We ran r2SCAN on La3Rh3Te4 [I-43d] and found that its imaginary part of the interband dielectric function at 0.5 eV is 25, its imaginary part of the interband dielectric function at 0.75 eV is 11, its imaginary part of the interband dielectric function at 1 eV is 1.8, its imaginary part of the interband dielectric function at 1.25 eV is 6.8, its imaginary part of the interband dielectric function at 1.5 eV is 3.9 and its imaginary part of the interband dielectric function at 2 eV is 16.

We ran r2SCAN on MoVW2 [P4/mmm, tetragonal] and found that its imaginary part of the interband dielectric function at 0.5 eV is 62, its imaginary part of the interband dielectric function at 0.75 eV is 37, its imaginary part of the interband dielectric function at 1 eV is 37, its imaginary part of the interband dielectric function at 1.25 eV is 38, its imaginary part of the interband dielectric function at 1.5 eV is 32 and its imaginary part of the interband dielectric function at 2 eV is 24.

We ran r2SCAN on Ba2InIr3Sn4 [P-4m2, tetragonal] and found that its imaginary part of the interband dielectric function at 3 eV is 8.4 and its imaginary part of the interband dielectric function at 5 eV is 6.9.

We ran r2SCAN on PdPtSi [P-62m, hexagonal] and found that its imaginary part of the interband dielectric function at 0.5 eV is 25, its imaginary part of the interband dielectric function at 0.75 eV is 7.1, its imaginary part of the interband dielectric function at 1 eV is 14, its imaginary part of the interband dielectric function at 1.25 eV is 29, its imaginary part of the interband dielectric function at 1.5 eV is 32 and its imaginary part of the interband dielectric function at 2 eV is 22.

We ran r2SCAN+rVV10 on Ag3SbSe4 [I-42m] and found that its imaginary part of the interband dielectric function at 0.5 eV is 4.4, its imaginary part of the interband dielectric function at 0.75 eV is 5.2, its imaginary part of the interband dielectric function at 1 eV is 9.5, its imaginary part of the interband dielectric function at 1.25 eV is 9.8, its imaginary part of the interband dielectric function at 1.5 eV is 6.8 and its imaginary part of the interband dielectric function at 2 eV is 2.9.

We ran r2SCAN on Au3In2Sn [P21/m, monoclinic] and found that its imaginary part of the interband dielectric function at 0.5 eV is 164, its imaginary part of the interband dielectric function at 0.75 eV is 96, its imaginary part of the interband dielectric function at 1 eV is 56, its imaginary part of the interband dielectric function at 1.25 eV is 36, its imaginary part of the interband dielectric function at 1.5 eV is 27 and its imaginary part of the interband dielectric function at 2 eV is 16.

We ran r2SCAN on Fe2NbPt [P4/mmm, tetragonal] and found that its imaginary part of the interband dielectric function at 3 eV is 28 and its imaginary part of the interband dielectric function at 5 eV is 7.3.

When Ag4Ca2Mg3 [Cmce, orthorhombic] is calculated with r2SCAN, the imaginary part of the interband dielectric function at 3 eV is 2.5 and the imaginary part of the interband dielectric function at 5 eV is 3.6.

When Al4Au3Ba2Sn [P-4m2, tetragonal] is calculated with r2SCAN, the imaginary part of the interband dielectric function at 0.5 eV is 77, the imaginary part of the interband dielectric function at 0.75 eV is 42, the imaginary part of the interband dielectric function at 1 eV is 31, the imaginary part of the interband dielectric function at 1.25 eV is 23, the imaginary part of the interband dielectric function at 1.5 eV is 21 and the imaginary part of the interband dielectric function at 2 eV is 17.

When PtAuAl4 [P4/mmm] is calculated with r2SCAN, the imaginary part of the interband dielectric function at 3 eV is 2.3 and the imaginary part of the interband dielectric function at 5 eV is 7.1.

We ran r2SCAN on CaMg2Pt2 [I4/mmm] and found that its imaginary part of the interband dielectric function at 0.5 eV is 46, its imaginary part of the interband dielectric function at 0.75 eV is 22, its imaginary part of the interband dielectric function at 1 eV is 12, its imaginary part of the interband dielectric function at 1.25 eV is 9.3, its imaginary part of the interband dielectric function at 1.5 eV is 9.1 and its imaginary part of the interband dielectric function at 2 eV is 15.

When BaPd2Si2 [C2/m, monoclinic] is calculated with r2SCAN, the imaginary part of the interband dielectric function at 3 eV is 6.7 and the imaginary part of the interband dielectric function at 5 eV is 5.8.

When Ni2PdSe4 [Fd-3m, cubic] is calculated with r2SCAN, the imaginary part of the interband dielectric function at 3 eV is 11 and the imaginary part of the interband dielectric function at 5 eV is 3.9.

We ran r2SCAN+rVV10 on Bi2La4Ni [I4/mmm, tetragonal] and found that its imaginary part of the interband dielectric function at 0.5 eV is 50, its imaginary part of the interband dielectric function at 0.75 eV is 28, its imaginary part of the interband dielectric function at 1 eV is 22, its imaginary part of the interband dielectric function at 1.25 eV is 13, its imaginary part of the interband dielectric function at 1.5 eV is 9.1 and its imaginary part of the interband dielectric function at 2 eV is 13.

We ran r2SCAN on AgBaIn5 [P4/mmm, tetragonal] and found that its imaginary part of the interband dielectric function at 0.5 eV is 84, its imaginary part of the interband dielectric function at 0.75 eV is 60, its imaginary part of the interband dielectric function at 1 eV is 50, its imaginary part of the interband dielectric function at 1.25 eV is 43, its imaginary part of the interband dielectric function at 1.5 eV is 32 and its imaginary part of the interband dielectric function at 2 eV is 16.

When CaGa4IrRh2 [R-3m, rhombohedral] is calculated with r2SCAN, the imaginary part of the interband dielectric function at 0.5 eV is 31, the imaginary part of the interband dielectric function at 0.75 eV is 37, the imaginary part of the interband dielectric function at 1 eV is 26, the imaginary part of the interband dielectric function at 1.25 eV is 22, the imaginary part of the interband dielectric function at 1.5 eV is 19 and the imaginary part of the interband dielectric function at 2 eV is 20.

When GeSeY2 [I41/amd, tetragonal] is calculated with r2SCAN+rVV10, the imaginary part of the interband dielectric function at 3 eV is 9.2 and the imaginary part of the interband dielectric function at 5 eV is 8.0.

We ran r2SCAN on AgIr3Sc4 [P4/mmm, tetragonal] and found that its imaginary part of the interband dielectric function at 0.5 eV is 62, its imaginary part of the interband dielectric function at 0.75 eV is 53, its imaginary part of the interband dielectric function at 1 eV is 61, its imaginary part of the interband dielectric function at 1.25 eV is 39, its imaginary part of the interband dielectric function at 1.5 eV is 24 and its imaginary part of the interband dielectric function at 2 eV is 12.

We ran r2SCAN on Ge2Pt2Sm [P4/nmm, tetragonal] and found that its imaginary part of the interband dielectric function at 3 eV is 11 and its imaginary part of the interband dielectric function at 5 eV is 8.0.

When Cu2GaMnS4 [I-42m, tetragonal] is calculated with r2SCAN, the imaginary part of the interband dielectric function at 3 eV is 3.3 and the imaginary part of the interband dielectric function at 5 eV is 4.7.

We ran r2SCAN on B4HfTa2 [Immm, orthorhombic] and found that its imaginary part of the interband dielectric function at 3 eV is 14 and its imaginary part of the interband dielectric function at 5 eV is 10.

We ran r2SCAN on Cr4GaS8 [F-43m, cubic] and found that its imaginary part of the interband dielectric function at 0.5 eV is 6.8, its imaginary part of the interband dielectric function at 0.75 eV is 6.3, its imaginary part of the interband dielectric function at 1 eV is 3.2, its imaginary part of the interband dielectric function at 1.25 eV is 1.9, its imaginary part of the interband dielectric function at 1.5 eV is 2.8 and its imaginary part of the interband dielectric function at 2 eV is 4.4.

We ran r2SCAN on In2Pt9Sc [P4/mmm, tetragonal] and found that its imaginary part of the interband dielectric function at 0.5 eV is 41, its imaginary part of the interband dielectric function at 0.75 eV is 53, its imaginary part of the interband dielectric function at 1 eV is 38, its imaginary part of the interband dielectric function at 1.25 eV is 27, its imaginary part of the interband dielectric function at 1.5 eV is 24 and its imaginary part of the interband dielectric function at 2 eV is 39.

When NbV3Mo2 [P4/mmm] is calculated with r2SCAN, the imaginary part of the interband dielectric function at 3 eV is 22 and the imaginary part of the interband dielectric function at 5 eV is 15.